Crystal	Symmetry	Theory	Result
Sn16Sb(BF4)7F28	Cm	HSE06 hybrid DFT	calculated band gap with spin-orbit coupling 4.62 eV
La₁₆WMo₇O₄₈	Cm	HSE06 hybrid DFT	calculated band gap with spin-orbit coupling 4.97 eV; density 5.49 g/cm³; energy above competing phases 64 meV/atom